| Compound | System | Theory | Remark | Result |
|---|---|---|---|---|
| ZrTe$_{2}$ | freestanding sheet | MACE-MPA-0 (machine-learned potential) | - | lowest optical phonon frequency at Γ (imaginary shown as negative) 96.55 cm-1 |
| GeBi$_{2}$Te$_{4}$ | freestanding sheet | HSEsol | doubtful | ionization potential (IP) 5.6 eV |